Simulation summary

formula & space group & theory & remark & result \\
\hline
cubic Ta$_3$Mo$_5$ & #229 & DFT (r2SCAN) & - & Poisson's ratio (Hill) 0.327; aggregate compressional wave velocity V$_P$ 5.410 km s⁻¹; transverse elastic wave velocity in the polycrystal 2.741 km s⁻¹; θ$_D$ from the mean sound velocity 360.2 K \\
cubic TaAlCu$_4$ & #216 & EAM (force field) & - & Poisson's ratio (Hill) 0.306; aggregate compressional wave velocity V$_P$ 4.344 km s⁻¹; transverse elastic wave velocity in the polycrystal 2.295 km s⁻¹; θ$_D$ from the mean sound velocity 320.3 K \\
cubic FeCoNi$_6$ & #225 & MACE-MPA-0 (machine-learned potential) & - & Poisson's ratio (Hill) 0.289; aggregate compressional wave velocity V$_P$ 6.380 km s⁻¹; transverse elastic wave velocity in the polycrystal 3.476 km s⁻¹; θ$_D$ from the mean sound velocity 518.2 K \\
cubic Cs$_2$CdNiF$_6$ & #225 & DFT (r2SCAN) & not the ground state & Poisson's ratio (Hill) 0.293; aggregate compressional wave velocity V$_P$ 4.625 km s⁻¹; transverse elastic wave velocity in the polycrystal 2.502 km s⁻¹; θ$_D$ from the mean sound velocity 329.3 K \\
TiTcPtAl & F-43m & DFT-LDA & - & Poisson's ratio (Hill) 0.285 \\
cubic Mo$_6$CoRh & #200 & DFT (r2SCAN) & - & Poisson's ratio (Hill) 0.322; aggregate compressional wave velocity V$_P$ 6.335 km s⁻¹; transverse elastic wave velocity in the polycrystal 3.245 km s⁻¹; θ$_D$ from the mean sound velocity 439.7 K \\
Ba2MgSeO6 & Fm-3m & DFT (PBEsol) & - & Poisson's ratio (Hill) 0.242; aggregate compressional wave velocity V$_P$ 6.102 km s⁻¹; transverse elastic wave velocity in the polycrystal 3.561 km s⁻¹; θ$_D$ from the mean sound velocity 507.1 K \\
cubic TaRhCu$_4$ & #216 & MACE-MPA-0 (machine-learned potential) & - & Poisson's ratio (Hill) 0.313; aggregate compressional wave velocity V$_P$ 5.188 km s⁻¹; transverse elastic wave velocity in the polycrystal 2.708 km s⁻¹; θ$_D$ from the mean sound velocity 385.9 K \\
orthorhombic Mn$_2$Fe$_2$PdNi$_5$ & #47 & DFT (r2SCAN) & - & Poisson's ratio (Hill) 0.320; aggregate compressional wave velocity V$_P$ 5.585 km s⁻¹; transverse elastic wave velocity in the polycrystal 2.876 km s⁻¹; θ$_D$ from the mean sound velocity 419.4 K \\
Li3MnPt4Sn4 & P-43m & DFT (r2SCAN) & not the ground state & Poisson's ratio (Hill) 0.392; aggregate compressional wave velocity V$_P$ 3.596 km s⁻¹; transverse elastic wave velocity in the polycrystal 1.514 km s⁻¹; θ$_D$ from the mean sound velocity 188.8 K \\
Cr3Si-type Ta$_3$Si & - & DFT (r2SCAN) & - & Poisson's ratio (Hill) 0.322; aggregate compressional wave velocity V$_P$ 4.729 km s⁻¹; transverse elastic wave velocity in the polycrystal 2.425 km s⁻¹; θ$_D$ from the mean sound velocity 317.3 K \\
SnP2 & Pa-3 & MACE-MPA-0 (machine-learned potential) & - & Poisson's ratio (Hill) 0.241; aggregate compressional wave velocity V$_P$ 4.745 km s⁻¹; transverse elastic wave velocity in the polycrystal 2.773 km s⁻¹; θ$_D$ from the mean sound velocity 329.5 K \\